Calculated properties

We ran GGA-PBEsol on a mercury-on-indium substitution (HgIn) (site 1 of 2) in RbAcIn2Br6 (R3, no. 146) (1/6 substitution) (remark: doubtful: the moment doesn't fit the electron count, so bands are partly filled on this k-mesh) and found that its net spin moment of the cell is 0.778 μB and its largest spin moment on one atom is 0.254 μB.

When Zr4AuAg (P4/mmm, no. 123) is calculated with GGA-PBEsol, the lowest optical phonon at the zone centre (negative if imaginary) is 66.56 cm⁻¹.

When FeCo2Ga (Fm-3m) is calculated with PBEsol+DMFT, the largest lasting moment of a d shell in the paramagnet is 2.581 μB and the largest instantaneous moment of a d shell is 2.787 μB.

When Li substituting for Zn (5-fold site) in Ca2Pt4Zn3Sn (P-4m2) (1 in 12) is calculated with PET-OMAD-S (machine-learned potential), the substitution energy is 0.47 eV.

We ran GGA-PBEsol on Ca substituting for Y in CrB-type YSi (Cmcm) (1 in 16) and found that its density of states within about 0.4 eV of the Fermi level is 0.543 states/eV per atom.

We ran HSE on a neutral N vacancy (site 8 of 8) in YSc5Ga2N8 (Cm) (48-atom cell, from the pure elements) (remark: doubtful: it includes the strain energy of another functional's geometry) and found that its formation energy is 4.10 eV.

We ran SG4 on a neutral fluorine-site vacancy (VF) (site 2 of 2) in Fr2KCdF6 (I4/m, no. 87) (30 atoms per supercell, pure elements as reference) (remark: doubtful: it includes the strain energy of another functional's geometry) and found that its formation energy is 0.55 eV.

We ran GGA-PBEsol on a (010) film of Ba2Ag2Sn (about 13 Å thick (on the ordered crystal's own axes), with Cu for the outermost Ag) and found that its theoretical band gap is 0.00 eV.